First-principles data

GGA-PBEsol run on SbAlSe3 (space group P3m1, trigonal) (remark: doubtful: it includes the strain energy of another functional's geometry) finished: ΔEf = -0.47 eV per atom
MS2 run on InAl2BP4 (space group P3m1, trigonal) (remark: doubtful: it includes the strain energy of another functional's geometry) finished: ΔEf = -0.27 eV per atom
PBE+D3(BJ) run on CdGeI4 (space group Pm, monoclinic) finished: ΔEf = -0.75 eV per atom
SCAN run on Hg7Se2Te5 (space group Cm, monoclinic) (remark: doubtful: it includes the strain energy of another functional's geometry) finished: ΔEf = -0.16 eV per atom
r²SCAN run on HfZr2W3N6 (space group P3, trigonal) finished: ΔEf = -1.18 eV per atom
rev-vdW-DF2 run on Sn2Pt2S3Se5 (space group Pm), sheet, 1 layer (remark: doubtful: it includes the strain energy of another functional's geometry) finished: ΔEf = -0.33 eV per atom
LDA run on HfSSe (space group C2/m) (remark: doubtful: it includes the strain energy of another functional's geometry) finished: ΔEf = -1.51 eV per atom
LDA run on SnSb2Te4 (space group R-3m), sheet, 1 layer finished: ΔEf = -0.12 eV per atom